DFT results

AK13 predicts that orthorhombic Ba$_{4}$Hf$_{3}$TiO$_{12}$ (space group Amm2) (remark: doubtful) has a hole eff. mass (directional harmonic avg.) of 1.559 m0. HSE06 predicts that rhombohedral Cs$_{3}$Sc$_{2}$AlSb$_{3}$H$_{3}$ (space group R3) (remark: doubtful) has a hole eff. mass (directional harmonic avg.) of 1.629 m0. PBEsol predicts that Rb3NbSe3Te (space group R3m) has a hole eff. mass (directional harmonic avg.) of 1.587 m0, a modulus of rigidity (Hill average) of 6.27 GPa, a Young's modulus (Voigt–Reuss–Hill average) of 16.47 GPa, a C11 of 18.06 GPa, a C12 of 9.99 GPa and a C13 of 13.60 GPa. r2SCAN+D3(BJ) gives monoclinic Mg$_{2}$CaI$_{6}$ (space group C2/m) a hole eff. mass (directional harmonic avg.) of 0.691 m0. r2SCAN gives orthorhombic Ba$_{2}$ScAsS$_{3}$O$_{3}$ (space group Fmm2) (remark: doubtful) a hole eff. mass (directional harmonic avg.) of 0.734 m0. PBEsol gives MgCa2F6 (space group P-31m) a hole eff. mass (directional harmonic avg.) of 2.131 m0, a modulus of rigidity (Hill average) of 36.23 GPa, a Young's modulus (Voigt–Reuss–Hill average) of 93.91 GPa, a C11 of 138.6 GPa and a C12 of 62.63 GPa. r2SCAN predicts that monoclinic Ba$_{3}$SrH$_{6}$Br$_{2}$ (space group Cm) (remark: doubtful) has a hole eff. mass (directional harmonic avg.) of 0.416 m0. vdW-DF-cx gives trigonal strontium zinc oxide (space group P3$_{1}$21) a hole eff. mass (directional harmonic avg.) of 3.209 m0, a modulus of rigidity (Hill average) of 25.62 GPa, a Young's modulus (Voigt–Reuss–Hill average) of 71.15 GPa, a C11 of 147.8 GPa and a C12 of 107.1 GPa. PBEsol predicts that GaSiIO6 (space group P312) has a hole eff. mass (directional harmonic avg.) of 0.879 m0, a modulus of rigidity (Hill average) of 90.07 GPa, a Young's modulus (Voigt–Reuss–Hill average) of 237.6 GPa, a C11 of 337.2 GPa and a C12 of 193.9 GPa. r2SCAN predicts that rhombohedral RbNa$_{2}$LaI$_{6}$ (space group R3) (remark: doubtful) has a hole eff. mass (directional harmonic avg.) of 3.888 m0. AK13 predicts that orthorhombic In$_{2}$TeS (space group Pmn2$_{1}$) has a hole eff. mass (directional harmonic avg.) of 0.535 m0. r2SCAN+rVV10 gives tetragonal NaInBr$_{4}$ (space group I-4) a hole eff. mass (directional harmonic avg.) of 1.347 m0. r2SCAN predicts that monoclinic RbNaTeBr$_{4}$Cl$_{2}$ (space group C2) (remark: doubtful) has a hole eff. mass (directional harmonic avg.) of 4.261 m0. HLE17 predicts that Ga2SeTe2 (space group Imm2) (remark: doubtful) has a hole eff. mass (directional harmonic avg.) of 1.279 m0. mTASK gives vacancy-ordered double perovskite cesium zirconium bromide (remark: doubtful) a hole eff. mass (directional harmonic avg.) of 1.452 m0. r2SCAN predicts that Ca2FeO3 (space group Immm) (remark: not the ground state; doubtful) has a hole eff. mass (directional harmonic avg.) of 5.696 m0. OFR2 gives monoclinic Na$_{2}$LaBiTe$_{2}$S$_{2}$ (space group P2/m) (remark: doubtful) a hole eff. mass (directional harmonic avg.) of 0.527 m0. LDA gives trigonal CsZnScF$_{6}$ (space group P312) (remark: doubtful) a hole eff. mass (directional harmonic avg.) of 5.944 m0. mBJ gives tetragonal KCuH$_{2}$ (space group I-42d) a hole eff. mass (directional harmonic avg.) of 0.999 m0. r2SCAN gives MgZnP (space group C2/m) a hole eff. mass (directional harmonic avg.) of 0.320 m0. r2SCAN predicts that Li2CdSiSe4 (space group I-42m) has a hole eff. mass (directional harmonic avg.) of 1.266 m0. LDA predicts that triclinic Zn2MgSSeTe (space group P1, no. 1) (remark: doubtful) has a hole eff. mass (directional harmonic avg.) of 0.582 m0. r2SCAN gives Rb2ZrClBr5 (space group I4mm) (remark: doubtful) a hole eff. mass (directional harmonic avg.) of 1.172 m0. vdW-DF-C09 predicts that CsBiS2 (space group R-3m) has a hole eff. mass (directional harmonic avg.) of 0.693 m0.